crystal	space group	functional	electron band mass [m_e]
monoclinic Ag1 Cl8 K2 Pu1	P2/m, monoclinic	r2SCAN+rVV10	1.60
orthorhombic ordered CaSe₀.₈S₀.₂	Immm, orthorhombic	r2SCAN+rVV10	0.41
orthorhombic Ho3 In1 S6	Pnnm, orthorhombic	DFT (r2SCAN)	0.55
monoclinic As1 Br4 Na1	C2/c, monoclinic	r2SCAN+rVV10	1.40
monoclinic Np1 O6 Pd1 Sr2	C2/m, monoclinic	DFT (r2SCAN)	1.50
rhombohedral Ge1 O12 Rb2 Te3	R3̄m, rhombohedral	DFT (r2SCAN)	0.30
monoclinic C₁₁H₈Br₃HgN₃O	C2/m, monoclinic	r2SCAN+rVV10	3.90
Nb2Ir2SnGe	Pm	DFT (r2SCAN)	0.29
orthorhombic Pd3 S8 V2	Pbam, orthorhombic	DFT (r2SCAN)	1.20
weberite-type Nd₃NbO₇	Cmcm, orthorhombic	DFT (r2SCAN)	2.70
Hf2TeSe3	P-3m1	r2SCAN+rVV10	0.37
triclinic La5 Mg1 O16 Re3	P1̄, triclinic	DFT (r2SCAN)	24.00
monoclinic As1 Cu2 O7 V1	Cm, monoclinic	DFT (r2SCAN)	8.00
Ba3V4(PO4)6	P21	r2SCAN+U	43.00
hexagonal Co1 La3 S7 Si1	P6₃, hexagonal	DFT (r2SCAN)	0.99
Cs2MnBr4	Pnma	r2SCAN+U+rVV10	0.48
monoclinic Mg1 P1 S2 Se1	C2/m, monoclinic	r2SCAN+rVV10	0.64
rhombohedral Ag1 Sc1 Te2	R3m, rhombohedral	r2SCAN+rVV10	0.60
BaSrZr2O6	P4/mmm	DFT (r2SCAN)	0.56
LiInSe2	Pna21	r2SCAN+rVV10	0.27
monoclinic LiInP₂O₇ (lithium indium diphosphate)	P2₁, monoclinic	DFT (r2SCAN)	0.56
PbTi3O7	P21/m	DFT (r2SCAN)	3.10
triclinic Ba1 N3 W1	P1, triclinic	DFT (r2SCAN)	1.20
orthorhombic Ca1 Hf2 O8 W1	Cmmm, orthorhombic	DFT (r2SCAN)	1.20
orthorhombic Co1 Li1 O4 Rb2	Fddd, orthorhombic	r2SCAN+U	16.00
KSc5Se8	C2/m	r2SCAN+rVV10	1.10
orthorhombic Bi1 In1 S5 Sn2	Cmc2₁, orthorhombic	r2SCAN+rVV10	0.43
orthorhombic Cs1 P1 Pb1 Se4	Pnma, orthorhombic	r2SCAN+rVV10	0.83
CoPt3O8	R-3m	r2SCAN+rVV10	5.60
monoclinic Ce1 Cl1 O3 Ti1	C2/m, monoclinic	r2SCAN+U	10.00
orthorhombic In2 O5 V1	Pna2₁, orthorhombic	r2SCAN+U	3.80
C12H32Cl2MgN4O6	P-1	r2SCAN+rVV10	2.90